When C20H22N2O10S2Zn (space group C2/m, #12) is calculated with r²SCAN+rVV10, the quadrupole coupling size (Zn) is 17.0 MHz, the highest NQR line (Zn) is 5.09 MHz, the field gradient Vzz (S) is -1.24 ×10²¹ V/m², the field gradient's asymmetry (S) is 0.53, the quadrupole coupling size (S) is 2.08 MHz and the highest NQR line (S) is 1.09 MHz. We ran r²SCAN+U+rVV10 on Cl4CrNa (space group C2/c, #15) and found that its quadrupole coupling size (Cr) is 4.80 MHz and its highest NQR line (Cr) is 2.40 MHz.